DFT results

Within BEEF-vdW, cubic Pr₃Pd₆Ga₂ (space group Im3̄m, No. 229) (compare: mixture) is found to have a formation energy calculated with the BEEF-vdW functional of -0.785 eV/atom, a Bayesian error estimate for the energy of formation (BEEF-vdW) of 0.057 eV/atom, an ensemble spread of the energy of decomposition into competing phases of 26 meV atom⁻¹ and an ensemble probability of stability against decomposition into its competing phases of 10 %.